compound	method	remark	result
P4/nmm BiOF(001) on P4mm BaTiO3(100)	r2SCAN+rVV10	-	separation work 0.701 J/m^2; closest atomic contact across the interface 2.18 Å; interface dipole potential step ΔV -1.01 eV
rhombohedral antimony(0001)/α-ThSiO₄(100)	r2SCAN+rVV10	this method failed a lab check: work of separation	separation work 0.412 J/m^2
Pm-3m SrTiO3(110) on P-4m2 AlGaAs2(100) [zincblende (110)]	r2SCAN+rVV10 with HSE06 band edges	-	valence band step from AlGaAs₂ to SrTiO₃ -3.21 eV; conduction band step from AlGaAs₂ to SrTiO₃ -1.62 eV
antifluorite magnesium silicide (110) covered by tetragonal nickel fluoride (100)	r2SCAN+rVV10 with HSE06 band edges	-	valence band step from Mg₂Si to NiF₂ -3.69 eV; conduction band step from Mg₂Si to NiF₂ 1.76 eV